Computed values

Compound	Space group	Method	Result
Ti6TaMoGe4	C2/m	DFT (r2SCAN)	mean interatomic distance between molybdenum and its 12 nearest neighbouring atoms 2.818 Å; mean interatomic distance between tantalum and its 12 nearest neighbouring atoms 2.821 Å
Ir10MoTa	#12	DFT (r2SCAN)	mean interatomic distance between molybdenum and its 12 nearest neighbouring atoms 2.719 Å; mean interatomic distance between tantalum and its 12 nearest neighbouring atoms 2.730 Å
ordered Ti2Mo0.5W0.5Al3	#12	DFT (r2SCAN)	mean interatomic distance between molybdenum and its 12 nearest neighbouring atoms 2.794 Å; mean interatomic distance between tungsten and its 12 nearest neighbouring atoms 2.794 Å